BaSe(100)/NaLuS2(0001); r²SCAN+rVV10; W_sep 0.400 J/m²; d_min (film–substrate) 2.79 Å; interfacial dipole 1.25 eV
Ta(110)/Sr3V2O8(0001); r²SCAN+rVV10; d_min (film–substrate) 1.93 Å; interfacial dipole 4.30 eV